DFT results

formula	case	functional	remark	core-level Ti 2p3/2 binding-energy shift (relative to the substrate's own line) [eV]	initial-state part of the Ti 2p3/2 shift (relative to the substrate's own line) [eV]	final-state (screening) part of the Ti 2p3/2 shift (relative to the substrate's own line) [eV]
pristine TiN (100) facet	surface Ti atom (bonded to 5 N, and to C of the adsorbate; level with the adsorbate-free surface's top heavy atom) beside intact adsorbed acetone, coverage 0.86 per nm²	r2SCAN ΔSCF on r2SCAN+rVV10 geometries	its lab check passed, but had no case like this	0.24	0.18	0.06
clean (001)-oriented C54 TiSi2 surface	surface Ti atom (bonded to H and 8 Si, and to Ge of the adsorbate; level with the adsorbate-free surface's top heavy atom; one of 2 alike) beside intact adsorbed GeH4, coverage 0.64 per nm²	r2SCAN ΔSCF on r2SCAN+rVV10 geometries	its lab check passed, but had no case like this; the thin slab distorts; the surface is metastable, as it has a lower form; partly dissociated, with a bond stretched by over 18%; at best metastable, as a reacted form is lower	0.62	0.95	-0.33